First-principles data

alpha-quartz GeO2, H interstitial, charge 0, spin 1/2, about C1 symmetry, nucleus: O with 2 Ge at 1.73 to 1.78 Å, 1.78 Å from the atom with the most spin by HSE06 (remark: this charge is never the stable one) → ¹⁷O principal hyperfine coupling constant (smallest in magnitude) -50.4 MHz, intermediate-magnitude principal value of the ¹⁷O hyperfine tensor -50.9 MHz, largest-magnitude principal value of the ¹⁷O hyperfine tensor -71.6 MHz, A_iso^core(¹⁷O) 4.18 MHz
alpha-Al2O3, H interstitial paired with N incorporated on the O sublattice, charge -1, spin 1/2, about C1 symmetry, nucleus: O with 4 Al at 1.86 to 1.97 Å and 1 H at 2.02 Å, 2.02 Å from the atom with the most spin by HSE06 (remark: this charge is never the stable one) → ¹⁷O principal hyperfine coupling constant (smallest in magnitude) -32.1 MHz, intermediate-magnitude principal value of the ¹⁷O hyperfine tensor -32.2 MHz, largest-magnitude principal value of the ¹⁷O hyperfine tensor -60.2 MHz, A_iso^core(¹⁷O) 6.87 MHz
m-HfO2, H interstitial paired with C incorporated on the O sublattice, charge 0, spin 1/2, on the O site with 3 Hf at a mean 2.08 Å, about C1 symmetry, nucleus: O with 3 Hf at 2.05 to 2.13 Å, 2.86 Å from the atom with the most spin by HSE06 (remark: this charge is never the stable one) → ¹⁷O principal hyperfine coupling constant (smallest in magnitude) -6.93 MHz, intermediate-magnitude principal value of the ¹⁷O hyperfine tensor -7.09 MHz, largest-magnitude principal value of the ¹⁷O hyperfine tensor -22.0 MHz, A_iso^core(¹⁷O) 3.92 MHz
alpha-quartz O2Si in P3221, Fe incorporated on the Si sublattice, charge +1, spin 3/2, about C2 symmetry, nucleus: O with 2 Si at 1.60 to 1.63 Å, 4.22 Å from the atom with the most spin, mean of 2 alike, the lower in isotropic coupling's size of 2 such by HSE06 → ¹⁷O principal hyperfine coupling constant (smallest in magnitude) -0.06 MHz, intermediate-magnitude principal value of the ¹⁷O hyperfine tensor -0.25 MHz, largest-magnitude principal value of the ¹⁷O hyperfine tensor -1.65 MHz, A_iso^core(¹⁷O) 0.22 MHz
tetragonal O3SrTi, Ti vacancy defect, charge -3, spin 1/2, about C1 symmetry, nucleus: O with 2 Ti at 1.90 to 2.06 Å and 3 Sr at 2.68 to 2.83 Å, 5.12 Å from the atom with the most spin by HSE06 (remark: this charge is never the stable one; some of the distortion may be the host's own) → ¹⁷O principal hyperfine coupling constant (smallest in magnitude) -0.08 MHz, intermediate-magnitude principal value of the ¹⁷O hyperfine tensor -0.11 MHz, largest-magnitude principal value of the ¹⁷O hyperfine tensor -9.17 MHz, A_iso^core(¹⁷O) 2.57 MHz
HfO4Zr in Pc, O interstitial paired with an O interstitial, polar orthorhombic phase, Hf and Zr in alternate (001) planes, charge -1, spin 1/2, about C1 symmetry, nucleus: O with 1 O at 1.43 Å, 2 Zr at 2.09 to 2.14 Å and 1 Hf at 2.69 Å, part of the defect, 3.09 Å from the atom with the most spin by HSE06 (remark: this charge is never the stable one) → ¹⁷O principal hyperfine coupling constant (smallest in magnitude) 0.41 MHz, intermediate-magnitude principal value of the ¹⁷O hyperfine tensor 0.52 MHz, largest-magnitude principal value of the ¹⁷O hyperfine tensor -0.56 MHz, A_iso^core(¹⁷O) 0.04 MHz
GaInO4Zn in P2/m, O interstitial paired with a Ga antisite on the Zn site, Ga and Zn ordered in rows, charge 0, spin 1/2, about C1 symmetry, nucleus: O with 2 Ga at 1.82 to 1.88 Å and 1 Zn at 2.05 Å, 2.42 Å from the atom with the most spin by HSE06 (remark: this charge is never the stable one) → ¹⁷O principal hyperfine coupling constant (smallest in magnitude) -17.7 MHz, intermediate-magnitude principal value of the ¹⁷O hyperfine tensor -17.7 MHz, largest-magnitude principal value of the ¹⁷O hyperfine tensor -34.9 MHz, A_iso^core(¹⁷O) 4.31 MHz
rutile O2Ti, Cu incorporated on the Ti sublattice, charge +2, spin 5/2, about C1 symmetry, nucleus: O with 3 Ti at 1.91 to 2.00 Å, 3.51 Å from the atom with the most spin, mean of 2 alike by HSE06 (remark: a lower, rearranged state exists) → ¹⁷O principal hyperfine coupling constant (smallest in magnitude) -0.22 MHz, intermediate-magnitude principal value of the ¹⁷O hyperfine tensor -0.43 MHz, largest-magnitude principal value of the ¹⁷O hyperfine tensor -3.31 MHz, A_iso^core(¹⁷O) 0.84 MHz
C-type O3Y2, Y vacancy defect, charge +1, spin 1, on the Y site with 6 O at a mean 2.28 Å, about C1 symmetry, nucleus: O with 4 Y at 2.29 to 2.31 Å, 6.38 Å from the atom with the most spin, mean of 2 alike by HSE06 (remark: the state is in doubt) → ¹⁷O principal hyperfine coupling constant (smallest in magnitude) -0.01 MHz, intermediate-magnitude principal value of the ¹⁷O hyperfine tensor -0.02 MHz, largest-magnitude principal value of the ¹⁷O hyperfine tensor -4.55 MHz, A_iso^core(¹⁷O) 1.18 MHz
bixbyite In2O3, H interstitial paired with the F interstitial, charge +1, spin 1/2, about C1 symmetry, nucleus: O with 4 In at 2.09 to 2.40 Å, 2.45 Å from the atom with the most spin by HSE06 (remark: the defect's images may have set the spin's place) → ¹⁷O principal hyperfine coupling constant (smallest in magnitude) 38.3 MHz, intermediate-magnitude principal value of the ¹⁷O hyperfine tensor 38.5 MHz, largest-magnitude principal value of the ¹⁷O hyperfine tensor -164 MHz, A_iso^core(¹⁷O) 59.1 MHz
diamond (C), O–vacancy pair, charge -2, spin 1, about Cs symmetry, nucleus: O with 2 C at 1.40 Å, part of the defect, 2.39 Å from the atom with the most spin by HSE06 → ¹⁷O principal hyperfine coupling constant (smallest in magnitude) 0.51 MHz, intermediate-magnitude principal value of the ¹⁷O hyperfine tensor 1.09 MHz, largest-magnitude principal value of the ¹⁷O hyperfine tensor -1.92 MHz, A_iso^core(¹⁷O) 0.90 MHz
Si2N2O in Cmc21, B on Si's site next to a vacancy of O, charge 0, spin 1/2, about C1 symmetry, nucleus: O with 2 Si at 1.62 Å, 3.71 Å from the atom with the most spin by HSE06 → ¹⁷O principal hyperfine coupling constant (smallest in magnitude) -4.08 MHz, intermediate-magnitude principal value of the ¹⁷O hyperfine tensor -4.19 MHz, largest-magnitude principal value of the ¹⁷O hyperfine tensor -5.24 MHz, A_iso^core(¹⁷O) 0.14 MHz